crystal, space group, method, result
Rb3K3BaHfNb6O21, P1, DFT (r2SCAN), density 5.58 g/cm³
calcium bichromate, P21, r2SCANh, calculated least direct gap 3.99 eV; density 2.24 g/cm³; energy above competing phases 69 meV/atom
Na4Li7MgSn4, P-43m, DFT (r2SCAN), net moment 0.0 μB/atom
SrAl2GeO6, R-3, hybrid DFT (HSE06), calculated least direct gap 6.30 eV